Calculated properties

r²SCAN run on TaN [P-62m], interstitial vanadium atom finished: Bader charge on V = 0.84 e, V site moment, m(V) = 0 μ_B, Ω_rel = 13.1 Å³, d_min(V-N) = 2.20 angstrom, d_min(V-Ta) = 2.28 angstrom
r²SCAN run on Mo2C [Pbcn], diffusion of interstitial vanadium, cell edges ordered a < c < b finished: net Bader charge of the V atom in the transition state = 0.77 e, local magnetic moment on V in the transition state = 0 μ_B, relaxation volume at the saddle point = 14.4 Å³, closest V-Mo contact in the saddle-point configuration = 2.20 angstrom, closest V-C contact in the saddle-point configuration = 2.21 angstrom